{"compound": "cubic VNb3", "space_group": "Fm-3m", "system": "with the lattice vectors of TiNb3", "method": "vdW-DF-cx", "density of states within about 0.2 eV of the Fermi level [states/eV per atom]": 1.642, "mean Fermi velocity [10⁵ m/s]": 4.301}
{"compound": "MgZr6Al", "space_group": "P4/mmm", "method": "PET-OMat-S (machine-learned potential)", "remark": "without LO-TO splitting", "highest zone-center phonon [cm⁻¹]": 261}
{"compound": "cubic CsRbS", "space_group": "F-43m", "method": "RS-DDH", "theoretical smallest direct gap [eV]": 4.317}
{"compound": "tetragonal La4Ag3Zn", "space_group": "P4/mmm", "system": "P = 4 GPa", "method": "vdW-DF3-opt2", "density of states within about 0.2 eV of the Fermi level [states/eV per atom]": 1.008}
{"compound": "monoclinic InGa3As4", "space_group": "Cm", "method": "DFT (r2SCAN)", "volume [Å³ per atom]": 24.1}
{"compound": "rhombohedral Ni3C", "method": "DFT (LDA)", "remark": "doubtful: it includes the strain energy of another functional's geometry", "formation energy [eV per atom]": 0.01, "expt.": "Ni3C (hexagonal, R-3c): formation enthalpy 36 kJ/mol, or 0.0933 eV/atom (298 K)"}
{"compound": "rutile VO2", "space_group": "P42/mnm", "system": "at 4.5 GPa", "method": "hybrid DFT (HSE06)", "remark": "without LO-TO splitting", "highest zone-center phonon [cm⁻¹]": 839, "expt.": "VO2 (low-temperature phase, P21/c) at ambient pressure: highest zone-centre phonon 710 cm⁻¹ (infrared-active, E perpendicular to a_m, infrared spectroscopy)"}
{"compound": "rhombohedral Rb2BaSnI6", "space_group": "R3", "method": "SG4", "remark": "doubtful", "hole mass (harmonic mean over directions) [m_e]": 1.222}
{"compound": "tetragonal CdIn2SiAs4", "space_group": "I-42m", "method": "DFT (PBEsol)", "volume [Å³ per atom]": 25.9}
{"compound": "L12 Pt3In", "system": "ε_biax = +0.8% in the (111) plane", "method": "DFT (LDA)", "density of states within about 0.2 eV of the Fermi level [states/eV per atom]": 0.730, "mean Fermi velocity [10⁵ m/s]": 4.053, "energy relative to the unstrained cell [meV/atom]": 2.141, "mean in-plane stress, positive in tension [GPa]": 2.835}
{"compound": "V2SSeTe2", "space_group": "R3m", "system": "on the lattice of Zr2SSeTe2", "method": "PBEsol+DMFT", "largest lasting moment of a d shell in the paramagnet [μB]": 1.004, "largest instantaneous moment of a d shell [μB]": 2.092, "mass enhancement of the quasiparticles": 1.966}
{"compound": "rhombohedral Zn3MoO6", "space_group": "R3", "system": "ε_biax = +2% in the (0001) plane", "method": "DFT (r2SCAN)", "remark": "doubtful: two programs disagree under PBEsol", "lattice constant c [Å]": 14.23, "strain normal to the (0001) plane [%]": 2.368}
{"compound": "Cu3Au-type ZnPt3", "method": "SevenNet-0 (machine-learned potential)", "lowest optical phonon at the zone centre (negative if imaginary) [cm⁻¹]": 83.92}
{"compound": "cubic Ba2ZrPbO6", "space_group": "Fm-3m", "system": "+0.5% uniaxial deformation along [111]", "method": "DFT (PBEsol)", "lowest optical phonon at the zone centre (negative if imaginary) [cm⁻¹]": -104.1, "mean electronic relative permittivity": 5.222, "long-wavelength refractive index (mean over directions)": 2.285, "birefringence (extraordinary less ordinary index)": 0.005}
{"compound": "tetragonal Sr3STe2", "space_group": "I4/mmm", "method": "DFT (r2SCAN)", "remark": "doubtful", "electron effective mass [electron masses]": 0.37}
{"compound": "trigonal Ba3Au2Zn2As4", "space_group": "P-3m1", "method": "DFT (PBEsol)", "formation energy [eV per atom]": -0.79}
{"compound": "monoclinic LaYPd2O5", "space_group": "Pm", "method": "DD-RSH-CAM+SOC", "theoretical band gap [eV]": 3.92}
{"compound": "trigonal Mg3Cd3Se2Te4", "space_group": "P3m1", "method": "DFT (PBEsol)", "theoretical band gap [eV]": 0.91}
{"compound": "tetragonal LiNi2P2", "space_group": "I4/mmm", "system": "ε_biax = +1.5% in the (001) plane", "method": "hybrid DFT (HSE06)", "density of states within about 0.2 eV of the Fermi level [states/eV per atom]": 0.354, "energy relative to the unstrained cell [meV/atom]": 3.424, "mean in-plane stress, positive in tension [GPa]": 2.853}
{"compound": "orthorhombic AlBN2", "space_group": "Pmc2_1", "method": "DFT (PBEsol)", "theoretical band gap [eV]": 3.93}
{"compound": "kesterite Cu2CdGeS4", "space_group": "I-4", "method": "DFT (PBEsol)", "lowest optical phonon at the zone centre (negative if imaginary) [cm⁻¹]": 67.40}
{"compound": "Cr2Ge2STe3", "space_group": "R3m", "method": "hybrid DFT (HSE06)", "magnetic moment [μB per atom]": 1.00}
{"compound": "trigonal WMo2S5Te", "space_group": "P3m1", "system": "ε_biax = +1% in the (0001) plane", "method": "r²SCAN+D3(BJ)", "strain normal to the (0001) plane [%]": -0.702}
{"compound": "Zn2Hg2Se3Te", "space_group": "P3m1", "method": "SevenNet-l3i5 (machine-learned potential)", "formation energy [eV per atom]": -0.39}